Simulation summary

We ran ωB97M-V//ωB97X-D3(BJ) on the gas-phase dissociation ZrCl3(OiPr)⁺ → ZrCl3⁺ + OiPr (remark: not checked against measurements) and found that its reaction energy for dissociation at 0 K is 2.86 eV.
When an N atom (bonded to 1 H at 1.01 Å and 2 Si at 1.69 to 1.70 Å; 4.4 Å into the amorphous Si3N4 from the interface) in a stack of Si₃N₄ on (001)-oriented Si is calculated with PBEsol ΔSCF on HSE06 geometries (remark: atoms' shifts narrowly missed their lab check; one small model of the interface), the ΔEB(N 1s) referenced to the average line position inside the a-Si₃N₄ layer is 0.16 eV, the ΔEB(N 1s, initial state) relative to the amorphous Si₃N₄ interior mean is -0.27 eV and the final-state screening component of the N 1s XPS shift from the mean line in the bulk-like region of the amorphous Si₃N₄ is 0.43 eV.
When the reaction Ti(Cp)* → Ti(cyclo[CCHCHCHCH])* + H* on Si/Ti-terminated C54-TiSi2(131) (axes a < b < c) is calculated with harmonic transition-state theory on rev-vdW-DF2 (remark: this method missed its lab check on barriers), the log₁₀ of the forward rate constant kf (s⁻¹) at 200 °C is 4.3, the log₁₀ of the forward rate constant kf (s⁻¹) at 300 °C is 5.8, the log₁₀ of the forward rate constant kf (s⁻¹) at 400 °C is 6.8 and the log10 kb (s⁻¹ per site, unit coverages) at 300 °C is 8.2.
We ran HSE06 on r2SCAN+rVV10 geometries on cation–anion codoped Pca2₁ HfO₂ (Al on 3.12% of cation sites, F on 1.56% of anion sites) (cell relaxed to zero stress, single Hf₃₁AlO₆₃F SQS, lowest-energy polarization inversion path found with no imposed uniformity, 32 f.u.) and found that its computed electronic band gap (at the transition state) is 6.06 eV.
We ran DFT (r2SCAN) on the point defect Fᵢ in A-lanthanum sesquioxide (in the most stable geometry along its diffusion pathway) (remark: not checked against measurements) and found that its P_min (q = -1, EF at VBM), lowest principal value of the elastic dipole tensor Pij (P > 0 for expansion) is 0.8 eV, its middle eigenvalue of the elastic dipole tensor, charge state -1, EF at the valence band maximum (positive for lattice expansion) is 6.9 eV and its highest elastic dipole principal value for the defect with charge -1, Fermi level at the top of the valence band (expansion positive) is 6.9 eV.
We ran binary-encounter-Bethe (BEB) theory on Hartree-Fock orbitals with an ωB97M-V threshold on gaseous Pt(acac)2 (name: bis(acetylacetonato)platinum) (remark: not checked against measurements; Hartree-Fock's electronic state may differ from DFT's) and found that its ionization rate constant Kiz for Maxwellian electrons at Te = 2 eV is 9.3e-16 m³/s, its ionization rate constant Kiz for Maxwellian electrons at Te = 3 eV is 6.4e-15 m³/s, its ionization rate constant Kiz for Maxwellian electrons at Te = 5 eV is 4e-14 m³/s and its ionization rate constant Kiz for Maxwellian electrons at Te = 10 eV is 2.1e-13 m³/s.
When the gas-phase dissociative electron attachment e⁻ + BH2Me → BH2 + CH3⁻ is calculated with B2GP-PLYP-D3(BJ)//ωB97X-D3(BJ) (remark: not checked against measurements), the thermodynamic threshold (T = 0 K) is 4.44 eV.
We ran CCSD(T)//ωB97X-D3(BJ) on gaseous MgHEt (name: ethylhydridomagnesium) (remark: not checked against measurements) and found that its IP_vert is 8.65 eV and its adiabatic ionization energy (AIE) is 8.03 eV.
We ran DD-PBE0 on the F_O defect in melt-quenched amorphous InGaZnO₄ (quench rate: 3 K/ps) (O site originally coordinated by Zn (1.99 Å) and two In (2.03 and 2.05 Å)) (remark: a learned potential made the glass; not checked against measurements; one site in one model; the ion has left its site, so it's more like an interstitial near a neutral vacancy) and found that its transition level (-/+) below Ec is -0.23 eV.
We ran r2SCAN+rVV10 on one Fe atom on free-standing pristine monolayer 1T-SnS2 (remark: not checked against measurements; assumes that the spin changes freely) and found that its energy barrier for passing through the monolayer from the landing site is 2.15 eV.
We ran r2SCAN+rVV10 on MeSH adsorbed on β-Si3N4(0001) with 6.0 NH2 and 6.0 NH per nm² (0.67 intact molecules per nm²) (remark: not checked against measurements) and found that its adsorption energy E_ads (negative = exothermic) is -0.36 eV.
We ran LC-ωPBE on a Si DB (back bonds: 2 Ge, 1 O) near the HfO₂/SiO₂/Si₀.₇₅Ge₀.₂₅(001) interface (Si₀.₇₅Ge₀.₂₅ pseudomorphic to Si) (0.4 Å into the Si0.75Ge0.25 from interface 4, the lower (001) face of Si0.75Ge0.25 against SiO2, total charge 0, reaction: Si• + H2O → Si-OH + H) (remark: one path at one site in one model; the released atom ends up bonded, not free; more than one step, with one saddle converged; not checked against measurements) and found that its saddle-point energy relative to the neutral dangling bond and H₂O at infinite separation is 0.71 eV.
When the gas-phase dissociative ionization e⁻ + WCp(CO)2 → WCp(CO)⁺ + CO + 2 e⁻ is calculated with PBE0-D3(BJ)//ωB97X-D3(BJ) (remark: not checked against measurements; a ground state's spin is unsure), the thermodynamic threshold (T = 0 K) is 9.14 eV.
When gaseous SiCl3OSiCl2 is calculated with ωB97M-V//ωB97X-D3(BJ) (remark: not checked against measurements), the adiabatic ionization energy (rearranged cation) is 7.03 eV.
When interstitial Ru in RuSi (Pm-3m) is calculated with PBEsol + transition-state theory with r2SCAN vibrations (remark: the same calculation in r2SCAN missed its lab check on diffusion in compounds; a lower path may exist), the log10(D_defect / cm² s⁻¹) at 300 °C is -8.2.
We ran ωB97M-V//PBE0-D3(BJ) on the gas-phase reaction Pt(MeCp)Me3 + SiH4 → Pt(MeCp)HMe2 + SiH3Me (remark: not checked against measurements) and found that its ΔH_rxn at 298 K is -56.6 kJ/mol, its ΔGr at 298 K and 1 bar is -61 kJ/mol, its ΔGr at 500 K and 1 bar is -65 kJ/mol and its ΔGr at 700 K and 1 bar is -69 kJ/mol.